Simulation summary

With r2SCAN on HSE06 geometries, we obtain for Co on Hf's site in HfZrO4 (space group Pc) (polar orthorhombic phase, Hf and Zr in alternate (001) planes, charge -1, spin 2, about C1 symmetry, nucleus: O with 1 Hf at 2.10 Å, 2 Zr at 2.11 to 2.23 Å and 1 Co at 2.22 Å, 2.22 Å from the atom with the most spin) a ¹⁷O CQ of -1.07 MHz and a spin density integrated over the atom's Voronoi cell of 0.085 electrons. Calculations on a substitutional Zn impurity at the Ge site in argutite (germania) (charge 0, spin 1, about Cs symmetry, nucleus: O with 2 Ge at 1.83 Å and 1 Zn at 1.98 Å, 2.81 Å from the atom with the most spin, mean of 2 alike) with r2SCAN on HSE06 geometries yield a ¹⁷O CQ of 6.26 MHz and a spin density integrated over the atom's Voronoi cell of 0.042 electrons. With r2SCAN on HSE06 geometries, we obtain for a substitutional Hf impurity at the La site complexed with a substitutional N impurity at the O site in hexagonal lanthana (space group P-3m1) (charge +1, spin 1/2, on the O site with 6 La at a mean 2.73 Å, about C1 symmetry, nucleus: O with 1 Hf at 2.12 Å and 3 La at 2.47 to 2.58 Å, 2.63 Å from the atom with the most spin) (remark: this charge is never the stable one) a ¹⁷O CQ of -1.16 MHz and a spin density integrated over the atom's Voronoi cell of 0.083 electrons. With r2SCAN on HSE06 geometries, we obtain for a substitutional N impurity at the O site complexed with an interstitial Li atom in alpha-quartz silica (space group P3221) (charge -1, spin 1/2, about C1 symmetry, nucleus: O with 2 Si at 1.61 to 1.63 Å, 3.29 Å from the atom with the most spin) (remark: this charge is never the stable one) a ¹⁷O CQ of -5.37 MHz and a spin density integrated over the atom's Voronoi cell of 0.028 electrons.